Simulation summary

- α-cristobalite SiO2(101) slab terminated by 2.4 Me3SiO and 2.4 OH groups per nm² of surface, C atom (in a molecule with no bond to the surface; bonded to 3 H and N; one of 4 alike) of intact adsorbed W(NtBu)2(NMe2)2, coverage 0.61 per nm²: r²SCAN ΔSCF on r²SCAN+rVV10 geometries (remark: not checked against measurements; one of several forms of this termination) core-level C 1s binding-energy shift (relative to C bonded to 3 H and N in gaseous W(NtBu)2(NMe2)2) -0.91 eV, initial-state part of the C 1s shift (relative to C bonded to 3 H and N in gaseous W(NtBu)2(NMe2)2) -0.12 eV, final-state (screening) part of the C 1s shift (relative to C bonded to 3 H and N in gaseous W(NtBu)2(NMe2)2) -0.79 eV
- polar o-phase (Pca21) HfO2 (101) film with 8 layers of metal ions and vacuum on both sides, polar axis c, 1×2 cell, with 3 × (OH⁻ added on the positive face and H⁺ added on the negative face) per 73 Å² cell: r²SCAN+rVV10 (remark: not checked against measurements; includes the effect of the field from its faces' net charge; the bare film is only metastable) energy change from the bare film (per pair of charges put on the faces, taking up H2O, negative if favorable) -2.917 eV
- hydroxylated α-Al2O3(0001), with 15.3 bridging OH per nm², band of the Ru-C stretch of CH bonded to two C and Ru (mixed with the skeletal bend at CH bonded to two C and Ru; the higher in wavenumber of 2 such; one mode per cell) at the reacting site after the step Ru(chd)(CO)3 → Ru(chd)(CO)2* + CO (chd = 1,3-cyclohexadiene), 1.4 nm² cell: DFT-PBEsol (remark: such values missed their lab check in r2SCAN+rVV10; the product may have lower forms; less sure, as it couples to atoms that were held) harmonic wavenumber 432 cm-1
- dissociation step *RuO(CH2CHCHCH2) → *RuO + *CH2CHCHCH2 on the (10-15) facet of Ru: harmonic transition-state theory on optB88-vdW//rev-vdW-DF2 (remark: the same calculation in rev-vdW-DF2 missed its lab check on barriers; a bond is so stretched that an adsorbate may be little more than its pieces) log10 of the forward rate constant in s⁻¹ (400 °C) 11.2
- ZnInGaO4 (indium gallium zinc oxide) (space group R3m), gold substituting for indium (Au(In)), ordered model, neutral: DFT (r2SCAN) distance from Au to O (the 4 nearest O) 2.06 Å, stretching force constant between Au and O (the 4 nearest O) 10.4 eV/Å², distance from Au to O (the 5th nearest O) 2.60 Å, stretching force constant between Au and O (the 5th nearest O) 1.3 eV/Å², distance from Au to O (the 6th nearest O) 2.63 Å, stretching force constant between Au and O (the 6th nearest O) 1.1 eV/Å²
- Si(111), with one F on each top Si atom, etch step (*Si)SiF3 + Cl(g) → *Si• + SiClF3(g) (Cl• breaking the last Si-Si back bond; once the site has reacted with 2 F2), 1.15 nm² cell: RPBE//r²SCAN+rVV10 (remark: r2SCAN+rVV10 missed its lab check on barriers; an adsorbed atom starts beneath the surface; semilocal DFT tends to lower or remove radicals' barriers) activation barrier (from the adsorbed state) 0.20 eV
- clean AlN(10-10) surface, ordered monolayer of the amine C6H7N (R-NH2 → RNH2*, R = phenyl), 3.24 molecules per nm², 1 per cell: r²SCAN+rVV10 on rev-vdW-DF2 geometries (remark: not checked against measurements; protons moved, so the layer isn't quite the equation's product) reaction energy per molecule (from the uncoated surface and the gas, negative if favourable) -3.40 eV